{"formula": "interstitial H near the interface of SiO2 on the polar faces of 4H-SiC", "case": "1.5 Å into the amorphous SiO2 from interface 2, the C face, (000-1), of 4H-SiC against SiO2, bonded to 2 O at charge +1, bonded to 1 O at charge -1", "xc": "HISS", "remark": "one site in one model; shallow levels aren't counted; includes a wider rearrangement of the stack; the H stays a proton, with its electrons on the stack's own atoms; its depth differs with its charge", "thermodynamically stable charge state with EF at the 4H-SiC valence band maximum [e]": 1, "stable charge state at the CBM of 4H-SiC [e]": -1}
{"formula": "an O vacancy near the interface of Al2O3 on 4H-SiC(0001)", "case": "3.4 Å into the amorphous Al2O3 from interface 1, the Si face, (0001), of 4H-SiC against Al2O3, at a site bonded to 3 Al", "xc": "HISS", "remark": "one site in one model; shallow levels aren't counted; includes a wider rearrangement of the stack; a lower structure may be missing", "thermodynamically stable charge state with EF at the 4H-SiC valence band maximum [e]": 2, "stable charge state at the CBM of 4H-SiC [e]": 0.00}